First-principles data

compound; space group; method; result
KMn(HSO4)(SO4)·2H2O; P1; r2SCAN+U; μ_Mn 4.27 Bohr magnetons
ordered Hf0.5Zr0.5Mn2; R3m, rhombohedral; r2SCAN; "μ_Hf -0.49 Bohr magnetons; μ_Zr -0.58 Bohr magnetons"
Sr8InBi5; I-4; r2SCAN+rVV10; μ_In 0.62 Bohr magnetons
W2MnB2; Immm, orthorhombic; r2SCAN; μ_Mn 1.99 Bohr magnetons
Ti2OF5; P3221, trigonal; r2SCAN+U; "μ_Ti 0.38 Bohr magnetons; μ_O -0.12 Bohr magnetons"
Na2LaCeF8; I-4m2, tetragonal; r2SCAN+U; μ_Ce 0.95 Bohr magnetons
CeGdPd2P2; P-3m1, trigonal; r2SCAN; "μ_Ce 0.98 Bohr magnetons; μ_Gd 7.05 Bohr magnetons; μ_Pd -0.03 Bohr magnetons; μ_P -0.04 Bohr magnetons"
YFe5; F-43m; r2SCAN; μ_Y -0.37 Bohr magnetons
EuZnOSe; P63mc, hexagonal; r2SCAN; "μ_Eu 6.65 Bohr magnetons; μ_O -0.05 Bohr magnetons"
Ce2H4S; R-3m, rhombohedral; r2SCAN; μ_Ce 0.91 Bohr magnetons
TlCuMnTe2Se; P21/m, monoclinic; r2SCAN+rVV10; "μ_Cu -0.05 Bohr magnetons; μ_Mn 3.74 Bohr magnetons; μ_Se -0.13 Bohr magnetons"
La2Rh3Au4; Fmmm; r2SCAN; μ_La -0.04 Bohr magnetons
CrRh6Pd; P4/mmm, tetragonal; r2SCAN; "μ_Cr 2.58 Bohr magnetons; μ_Pd -0.25 Bohr magnetons"
RbNaAgF6; C2; r2SCAN; μ_Ag 0.38 Bohr magnetons
Ni6In2C; P4/mmm, tetragonal; r2SCAN; μ_C 0.03 Bohr magnetons
Cs2AgGdCl6; Fm-3m, cubic; r2SCAN+rVV10; μ_Gd 6.94 Bohr magnetons
Mo2NiIr; Pmm2; r2SCAN; μ_Ni 0.14 Bohr magnetons
K2TlNpCl6; P21/c, monoclinic; r2SCAN+U; μ_Np 3.70 Bohr magnetons
NbRhPt4; Cmmm, orthorhombic; r2SCAN; μ_Rh 0.21 Bohr magnetons
Ba2AlTiTe5; Cmc21, orthorhombic; r2SCAN+rVV10; μ_Ti 0.95 Bohr magnetons
MgMnF6; R-3, rhombohedral; r2SCAN+U; μ_Mn 2.49 Bohr magnetons
NaLi2NpBr6; R3, rhombohedral; r2SCAN+U; μ_Np 3.77 Bohr magnetons
calcium iridate; R-3c, rhombohedral; r2SCAN; "μ_Ir 0.47 Bohr magnetons; μ_O 0.11 Bohr magnetons"
PaNiRh2; P4/mmm, tetragonal; r2SCAN; "μ_Pa -0.07 Bohr magnetons; μ_Ni 0.29 Bohr magnetons; μ_Rh 0.10 Bohr magnetons"